Computed values

At the r²SCAN+rVV10 level, monoclinic Ni₃Sn₄ (001)/tetragonal InGaSb₂ (001) [zincblende (100)] (remark: this method failed a lab check: work of separation) shows a work of separation of 1.20 J/m².
At the r²SCAN+rVV10 with HSE06 band edges level, the Al (111)/1L-α-In₂Se₃ (tetrahedral In down) junction (remark: this method failed a lab check: a barrier's change between two contacts, against spectra) shows an electron barrier of 0.211 eV and a hole barrier of 1.33 eV.